| crystal | space group | method | energy of formation [eV per atom] |
|---|---|---|---|
| Ti₂SrBaO₆ | Imm2 | SevenNet-l3i5+D3(BJ) (machine-learned potential) | -3.20 |
| WZr₂HfBr₁₂ | R3̄m | PET-MAD-S 1.6 (machine-learned potential) | -1.13 |
| GeC | Cm | GGA-PBEsol | 0.75 |
| Sn₃C₂Ge | P3m1 | GGA-PBEsol | 0.74 |